Calculated properties

Lead at the silver position in a sheet of Ag$_{2}$HfCl$_{6}$ (1/8 substitution) was studied in hybrid DFT (HSE06), where its VBM depth below vacuum equals 3.89 eV.